Simulation summary

[MACE-MPA-0+D3(BJ) (machine-learned potential)] Ga2Al3InN6 (P1): energy of formation = -0.97 eV per atom
[HSE06] VY₂O₅ (C2/c): energy of formation = -3.34 eV per atom
[PBEsol] orthorhombic CrB, (1 0 0) slab, 4.3 Å thick film: surface energy = 4.63 J/m²
[r2SCAN] Ir₇Fe (I4/mmm), Ru_Fe, sublattice concentration 1/4 (remark: doubtful: it includes the strain energy of another functional's geometry): substitution energy = 0.37 eV
[LDA] Ta₂BaO₆ (C2/m), (0 1 0) slab, 7.8 Å thick film (remark: doubtful: it includes the strain energy of another functional's geometry): surface energy = 0.94 J/m²
[PET-OMat-S (machine-learned potential)] Al₃CoRhIr (P4mm), Pt_Ir, sublattice concentration 1/4: substitution energy = 0.25 eV
[BEEF-vdW] Pt₆Ca₂Si₃ (P31m), In_Si, sublattice concentration 1/9: substitution energy = 1.33 eV
[BLYP] La₂CaSe₄ (P2/m): calculated widest gap near the Fermi level = 1.331 eV, calculated gap between filled and empty levels = 1.331 eV
[HSE06] Y₃NO₃ (R3̄m), C_N, sublattice concentration 1/4: calculated widest gap near the Fermi level = 1.641 eV, calculated gap between filled and empty levels = 0.000 eV, net spin moment of the cell = 1 μB, largest spin moment on one atom = 0.368 μB
[PBEsol] InAl2Sb3 (Cc), (010) surface, 6.7 Å film: ionization potential = 4.82 eV
[LDA] ScAsTe (P4/nmm), (1 0 0) slab, 7.8 Å thick film: work function = 5.03 eV
[r2SCAN+rVV10] L12 Co₃Cr (Pm3̄m) (remark: doubtful: the cells may be in different spin or electronic states, so their differences needn't come from the stated change): spin polarisation near the Fermi level = -13.80 %, largest spin moment on one atom = 1.369 μB
[MS0] PtIr₅ (Cmmm), (1 0 0) slab, 7.7 Å thick film (remark: doubtful): density of states within about 0.2 eV of the Fermi level = 1.343 states/eV per atom
[HSE06] Al₄Ga₃P₆As (R3m), neutral Al_Ga (next to 1 As and 3 P), 42-atom supercell, elemental reference states (remark: doubtful: it includes the strain energy of another functional's geometry): defect formation energy = -0.41 eV
[SevenNet-0 (machine-learned potential)] Rh₃Ti (P6₃/mmc), (101̄1) slab, 9.5 Å thick film: surface energy = 2.23 J/m²
[PBEsol] Hg₅ZnTe₆ (P31m): energy of formation = -0.18 eV per atom
[PBEsol] SnZnSi₂O₇ (C2/c), neutral Zn_Sn, 44-atom simulation cell: net spin moment of the cell = 1.998 μB, largest spin moment on one atom = 0.197 μB
[r2SCAN] MgPbSnSe3 (P3m1), (11-20) surface, 10.3 Å film: ionization potential = 4.64 eV
[N12] TiRhCu4 (F-43m): density of states within about 0.4 eV of the Fermi level = 0.652 states/eV per atom
[PBEsol] Al₃CoTi₄ (Cm): energy of formation = -0.26 eV per atom
[PBEsol+SOC] chalcopyrite AlCuTe₂, Hf_Al, 25% Hf doping: net spin moment of the cell = 0.909 μB, largest spin moment on one atom = 0.481 μB, largest orbital moment on one atom, in size = 0.146 μB
[MVS] Sn₄Ru (Ccce), (1 1 0) slab, 10.9 Å thick film: calculated band gap = 0.00 eV
[HSE06] MoTi₄ (P2₁/m): calculated band gap = 0.00 eV
[r2SCAN] Hf2RhAl3 (R-3m), Ge substituting for Al, 16.7% Ge: density of states within about 0.4 eV of the Fermi level = 0.660 states/eV per atom
[PBEsol+DMFT] AlMn₂O₆ (P3̄1m), (101̄0) slab, 16.3 Å thick film: largest lasting moment of a d shell in the paramagnet = 2.841 μB, largest instantaneous moment of a d shell = 3.072 μB
[SOGGA] CuSbS2 (C2/c), (110) surface, 9.8 Å film (remark: doubtful: it includes the strain energy of another functional's geometry): surface energy = 0.04 J/m²
[TM] LaInPo2 (Amm2) (remark: doubtful: it includes the strain energy of another functional's geometry): energy of formation = -0.95 eV per atom
[PBEsol] thortveitite-type In₂Si₂O₇, Ti_In, sublattice concentration 1/8: substitution energy = -2.74 eV
[HSE06] Sr₂Ba₃Sb₃ (P6₃/mcm): density of states within about 0.4 eV of the Fermi level = 0.325 states/eV per atom
[PET-OMat-S (machine-learned potential)] Ga₆NiCo₅ (Cmmm), (0 1 0) slab, 18.1 Å thick film: surface energy = 1.23 J/m²
[r2SCAN] Cu3Zn (P63/mmc), Al substituting for Zn, 1 in 6: lattice constant a = 5.131 Å, lattice constant c = 4.197 Å, mean distance from the doped site to its 12 nearest neighbours = 2.569 Å, change in volume per atom = 0.228 %
[optB88-vdW] Hf2ZrCN2 (Immm): density of states within about 0.2 eV of the Fermi level = 0.272 states/eV per atom